Formula  Case  Functional  Remark  Shift in Ge 3d5/2 core ionisation energy (binding energy plus adsorbate-free surface work function) relative to germanium attached to 4 H in GeH<sub>4</sub> gas [eV]  Germanium 3d5/2 chemical shift (initial-state part, relative to germanium bonded to 4 H in GeH<sub>4</sub> vapour, after adding the work function of the surface without adsorbates) [eV]  Final-state (FS) term of the Ge 3d5/2 CLS (ref. Ge bound to 4 H in GeH<sub>4</sub> gas, adsorbate-free surface WF added) [eV]
clean (110) surface of tantalum  Ge atom (in GeH; bonded to H, and to 4 Ta of the surface) of reacted GeH4 (split into GeH (on Ta) and 3 × H (on Ta)), coverage 0.81 × 10¹⁴ cm⁻²  r2SCAN ΔSCF on r2SCAN+rVV10 geometries  not checked against measurements; a 3p hole stands in for the 3d one; other products may be lower  -3.92  -0.02  -3.90